Calculated properties

Compound & System & Method & Remark & Result \\
\hline
reaction Ti(N(CH3)2)3(Cp)* → Ti(cyclo[CCHCHCHCH])(N(CH3)2)3* + H* on Si-terminated C54-TiSi2(111) precovered with 13.2 H per nm² & 1.82 nm² cell & r²SCAN+rVV10//rev-vdW-DF2 & the same calculation in rev-vdW-DF2 missed its lab check on clean surfaces' barriers; the surface itself rearranges; the layer rearranges into a lower form than its reference; the layer has a lower arrangement that the search missed; counts from the reactant's rearranged layer; the top may be too high, as its layer is in a higher form than the reactant's; the search may have missed a lower arrangement of the layer; may include a further rebuilding of the surface & activation barrier relative to the adsorbed reactant 1.11 eV \\
thermal ALD of Ni2Al3 on Al-terminated Ni2Al3(10-11) from NiCp2, then Al(CH3)2Cl, then H2 & doses: 10 Pa for 2 s then 100 Pa for 10 s then 100 Pa for 10 s, with 5 s purges & a mean-field microkinetic model on rev-vdW-DF2 (worse than guessing on published processes) & this model missed its lab check; the model has no sink for the precursor's carbon, so any that stays limits growth; no growth of Ni2Al3, with solid C favoured; that may be false, as this functional puts deposition too far uphill & net Al atom uptake per ALD cycle at 100 °C 0.00 atoms/nm²; net Ni atom uptake per ALD cycle at 100 °C 0.00 atoms/nm²; net Al atom uptake per ALD cycle at 200 °C 0.00 atoms/nm²; net Ni atom uptake per ALD cycle at 200 °C 0.00 atoms/nm²; net Al atom uptake per ALD cycle at 300 °C 0.00 atoms/nm²; net Ni atom uptake per ALD cycle at 300 °C 0.00 atoms/nm² \\
gaseous BHMeCl & name: chloro(methyl)borane & G0W0@ωB97X-D3(BJ)//ωB97X-D3(BJ) & not checked against measurements & binding energy of occupied level 8 counted down from the HOMO, degenerate levels counted once 23.2 eV; binding energy of occupied level 9 counted down from the HOMO, degenerate levels counted once 25.7 eV \\
interstitial O near SiO$_2$ on Si-strained Si$_{0.5}$Ge$_{0.5}$(001) & 0.8 Å into the Si0.5Ge0.5 from interface 2, bonded to 2 Si at charge 0, bonded to 2 Si at charge -2 & r2SCAN meta-GGA & one site in one model; the defect moves or rebonds away from this site; not converged with the cell's size; its depth differs with its charge; the same calculation in HSE06 missed its lab check & U_eff = E(q+1) + E(q−1) − 2E(q) at q = -1 -2.13 eV \\